| Crystal | Space group | Functional | Magnetic moment [μB per atom] |
|---|---|---|---|
| SrCuSbSeS2 | Pmn21, no. 31 | r2SCAN+rVV10 | 0.0 |
| Y2C2Te | C2/m, no. 12 | r2SCAN+rVV10 | 0.0 |